{"compound": "ordered Mo0.25W0.75Rh2", "space_group": "Cm, No. 8", "method": "WC", "remark": "doubtful: it includes the strain energy of another functional's geometry", "energy of mixing from MoRh2 and WRh2 in the Cmcm structure [meV/atom]": -0.582}